Simulation summary

1. MgAl2O4 in non-crystalline form, one Ne atom, at one cell's lowest site, centred 2.46 Å from the nearest atom of the undisturbed glass, closest contact Ne to O 2.58 Å: r2SCAN on r2SCAN+rVV10 geometries (remark: not checked against measurements; a learned potential made the glass) solution energy (from the free gas, negative if bound) 0.40 eV
2. clean AlN(10-10) slab, surface Al atom (bonded to 3 N, and to Cl of the adsorbate; level with the adsorbate-free surface's top heavy atom; Al-N 1.84 to 1.95 Å, Al-adsorbate Cl 2.20 Å; one of 2 alike) beside intact adsorbed TaCl5, coverage 1.08 per nm²: r2SCAN ΔSCF on r2SCAN+rVV10 geometries (remark: its lab check passed, but had no case like this; partly dissociated, with a bond stretched by over 18%; at best metastable, as a reacted form is lower) core-level Al 2p3/2 binding-energy shift (relative to the substrate's own line) 1.15 eV, initial-state part of the Al 2p3/2 shift (relative to the substrate's own line) 1.12 eV, final-state (screening) part of the Al 2p3/2 shift (relative to the substrate's own line) 0.03 eV
3. otherwise H-terminated Si(110), reaction Ga(CH3)2* + H* → GaCH3* + CH4(g) (elimination from an adsorbed fragment; the group's CH3 leaves with the other site's H) at two bonded surface atoms (Ge-Ga(CH3)2 and Ge-H), 1.25 nm² cell: HSE06-D3(BJ)//r2SCAN+rVV10 with a ωB97M-V cluster correction (remark: not checked against measurements) activation barrier 2.16 eV, reverse barrier (from the adsorbed products) 1.48 eV
4. isolated Ni atom dissolved interstitially in a-C:H (H atomic fraction 36%), charge 0, mean over cells: HSE06 on r2SCAN geometries (remark: not checked against measurements; the glass is a bond-switching model; charge or spin leaves the guest in some cells; an electronic state is unsure; a lower path may be missing) barrier to migrate 10 Å from its lowest site 2.54 eV